Calculated properties

With r²SCAN + one-dimensional multiphonon theory with HSE06 coupling, we obtain for Ag on Hf's site in monoclinic HfO2 in P21/c (net spin 1 μB at charge 0 and 0 μB at charge -1) (remark: one charge is never the lowest (negative U); the host also self-traps holes; from an extrapolated curve; other routes probably dominate; such values missed their lab check badly, and real capture can be far faster) a direct multiphonon capture cross-section at 300 K (hole capture at charge -1) of 5.5e-16 cm².